- Ta_3 on hydroxylated monoclinic HfO₂(1̄11), terminal OH density 2.3 nm⁻², bridging OH density 2.3 nm⁻², energetically lowest form found, including reactive binding to the surface: r²SCAN+rVV10 (remark: this method missed its lab check; may include a change of the surface itself; it reacts with the surface, and a lower structure may well be missing) binding energy per atom relative to isolated adatoms (positive = bound) 2.14 eV
- In_6/1T-SnS₂ (monolayer), lowest-energy isomer identified, without surface reaction: GGA-PBEsol (remark: the same calculation in r2SCAN+rVV10 missed its lab check; a larger cell may hold a lower, longer shape; rests on an intact structure that is metastable against reacting with the surface) binding energy per atom relative to isolated adatoms (positive = bound) -0.15 eV, dissociation energy for loss of one atom as an isolated adatom 0.06 eV, cohesive energy per atom of the adsorbed cluster, including its bonding to the surface, vs. free atoms (positive = bound) 2.42 eV, splitting energy into 4-atom + 2-atom adsorbed clusters -0.02 eV, splitting energy into 3-atom + 3-atom adsorbed clusters -0.02 eV
- a 3-atom Re cluster on bare MgO(100), lowest form found, unreacted with the surface: r²SCAN+rVV10 (remark: this method missed its lab check) binding energy per atom relative to isolated adatoms (positive = bound) 2.29 eV, dissociation energy for loss of one atom as an isolated adatom 3.51 eV, formation energy per atom with respect to bulk metal 4.52 eV, cohesive energy per atom of the adsorbed cluster, including its bonding to the surface, vs. free atoms (positive = bound) 3.44 eV
- a 4-atom Ir cluster on Si(111), with one CH3 on each top Si atom, lowest form found, unreacted with the surface: r²SCAN+rVV10 (remark: this method missed its lab check; may include a change of the surface itself; an atom lies within the surface; includes the cost of raising sunken adatoms to the surface; rests on an intact structure that is metastable against reacting with the surface) binding energy per atom relative to isolated adatoms (positive = bound) -2.01 eV, dissociation energy for loss of one atom as an isolated adatom -0.63 eV
- a 2-atom Fe cluster on bare GaAs(110), lowest form found, unreacted with the surface: rev-vdW-DF2 (remark: the same calculation in r2SCAN+rVV10 missed its lab check; an atom lies within the surface; rests on an intact structure that is metastable against reacting with the surface; the flat form isn't level) binding energy per atom relative to isolated adatoms (positive = bound) 0.38 eV, dissociation energy for loss of one atom as an isolated adatom 0.76 eV, formation energy per atom with respect to bulk metal 1.75 eV, cohesive energy per atom of the adsorbed cluster, including its bonding to the surface, vs. free atoms (positive = bound) 3.28 eV
- a 4-atom Sn cluster on α-cristobalite SiO2(101) with 2.4 OSiMe3 and 2.4 OH per nm², lowest form found, unreacted with the surface: HSE06+D3(BJ)//r²SCAN+rVV10 (remark: the same calculation in r2SCAN+rVV10 missed its lab check; an atom lies within the surface; may include a change of the surface itself; includes the cost of raising sunken adatoms to the surface) binding energy per atom relative to isolated adatoms (positive = bound) 1.66 eV
- a 3-atom Mg cluster on bare θ-TaN(0001), ending in Ta, lowest form found, unreacted with the surface: RPBE (remark: the same calculation in r2SCAN+rVV10 missed its lab check) binding energy per atom relative to isolated adatoms (positive = bound) -0.06 eV, dissociation energy for loss of one atom as an isolated adatom -0.06 eV, formation energy per atom with respect to bulk metal -0.54 eV, cohesive energy per atom of the adsorbed cluster, including its bonding to the surface, vs. free atoms (positive = bound) 1.87 eV
- Pd_5/1T-PtSe₂ (monolayer), lowest-energy isomer identified, without surface reaction: rev-vdW-DF2 (remark: the same calculation in r2SCAN+rVV10 missed its lab check; rests on an intact structure that is metastable against reacting with the surface) binding energy per atom relative to isolated adatoms (positive = bound) 0.31 eV, dissociation energy for loss of one atom as an isolated adatom 0.45 eV, formation energy per atom with respect to bulk metal 1.26 eV, cohesive energy per atom of the adsorbed cluster, including its bonding to the surface, vs. free atoms (positive = bound) 2.76 eV, splitting energy into 3-atom + 2-atom adsorbed clusters 0.72 eV